According to mBJ, anatase titanium dioxide (-0.8% biaxial strain in the (100) plane) has an electron effective mass of 0.84 m_e. In the lab, unstrained TiO2 (anatase, I41/amd) shows an electron mass of 1 m_e (single crystal).
According to SCAN, hafnium silicate [Cmmm, No. 65] (+1.5% shear strain between [010] and [100]) has an electron effective mass of 0.56 m_e.
According to DFT (LDA), InScZnO4 [R3m, No. 160] (+2% biaxial strain in the (0001) plane) has an electron effective mass of 0.26 m_e.
According to r²SCAN+D3(BJ), orthorhombic silicon diselenide [Ibam, No. 72] (+3% biaxial strain in the (100) plane) has an electron effective mass of 0.72 m_e.
According to DFT (PBE), Mn2PI [Cm] (-2% uniaxial strain along [100]) (remark: doubtful) has an electron effective mass of 0.64 m_e.
At the PBEsol+D3(BJ) level, arsenic triiodide [R-3, No. 148] (+0.8% uniaxial strain along [1-100]) shows an electron effective mass of 0.71 m_e.
According to DFT (LDA), RbCdGeAs2 [P-1, No. 2] has an electron effective mass of 0.30 m_e.
At the DFT (PBEsol) level, TaSbO5 [P2/m] shows an electron effective mass of 0.29 m_e.
At the LDA (VWN) level, cubic perovskite barium titanate shows an electron effective mass of 0.55 m_e. Measurements on BaTiO3 (P4mm) find an electron mass of 6.5 m_e.
According to DFT (r2SCAN), WMoO6 [P4/nmm, No. 129] has an electron effective mass of 0.26 m_e.
According to DFT (PBE), Cd2ZnSeTe2 [P3m1, No. 156] (remark: doubtful: the gap is so narrow that the bands may be inverted) has an electron effective mass of 0.06 m_e.
At the DFT (PBE) level, PbSiC2 [R3m, No. 160] (-3% biaxial strain in the (0001) plane, other dimensions held) shows an electron effective mass of 0.27 m_e.
According to DFT (PBEsol), Sn2GeSi3N8 [Pm] (+0.75% biaxial strain in the (001) plane) has an electron effective mass of 0.31 m_e.
According to r²SCAN+D3(BJ), InAlN2 [P3m1, No. 156] (+1.5% biaxial strain in the (0001) plane, other dimensions held) has an electron effective mass of 0.17 m_e.
At the rVV10 level, Pb3SeO6 [Cmcm, No. 63] (at 3 GPa) shows an electron effective mass of 0.48 m_e.
At the PBE+D3(BJ) level, chalcopyrite silver aluminum telluride shows an electron effective mass of 0.12 m_e.
According to DFT (PBE), CsTlAs2F12 [P-1] has an electron effective mass of 1.08 m_e.
At the DFT (LDA) level, SrZnO2 [P3m1] (at 0.5 GPa) shows an electron effective mass of 0.23 m_e.
At the GLLB-SC level, Ga6P5As [P-4m2, No. 115] (+1% uniaxial strain along [100]) shows an electron effective mass of 0.32 m_e.
At the DFT (LDA) level, P-gold(I) bromide shows an electron effective mass of 0.69 m_e.
At the r²SCAN+D3(BJ) level, SiPCl [P1, No. 1] (+0.8% uniaxial strain along [001]) (remark: doubtful) shows an electron effective mass of 0.84 m_e.
According to GFN1-xTB (tight binding), ZrTi3O8 [C222] (+1.2% biaxial strain in the (100) plane) (remark: doubtful) has an electron effective mass of 1.30 m_e.
According to optB86b-vdW, LaScAl2O6 [I-42m, No. 121] has an electron effective mass of 1.37 m_e.
According to DFT (PBE), BaPbTi2O6 [I4mm] (remark: doubtful) has an electron effective mass of 0.90 m_e.
At the DFT (r2SCAN) level, Mg3Zn3SSe5 [Cm, No. 8] (+1.5% biaxial strain in the (001) plane) shows an electron effective mass of 0.17 m_e.
At the TASK level, potassium hexachlorostannate [P21/c, No. 14] (+0.8% biaxial strain in the (010) plane) shows an electron effective mass of 1.11 m_e.
According to DFT (PBEsol), Mg2SnGeN4 [Pc, No. 7] (-2% uniaxial strain along [001]) has an electron effective mass of 0.20 m_e.
According to PBE+D3(BJ), silica [Pna21, No. 33] (+3% biaxial strain in the (001) plane, other dimensions held) has an electron effective mass of 0.56 m_e. In the lab, SiO2 (amorphous) shows an electron mass of 0.5 m_e (film, tunnelling effective mass, thermally grown thin oxide, Fowler-Nordheim tunnelling).
According to GFN1-xTB (tight binding), GeSi2N4 [Imma, No. 74] (+1.6% biaxial strain in the (001) plane, other dimensions held) has an electron effective mass of 0.36 m_e.
According to DFT (PBEsol), Cd2Zn2Se3Te [Pm, No. 6] has an electron effective mass of 0.07 m_e.
According to vdW-DF-cx, MgGe3Zn2O6 [P3m1] has an electron effective mass of 0.79 m_e.
At the DFT (PBEsol) level, wurtzite magnesium telluride (-0.5% biaxial strain in the (0001) plane) shows an electron effective mass of 0.17 m_e.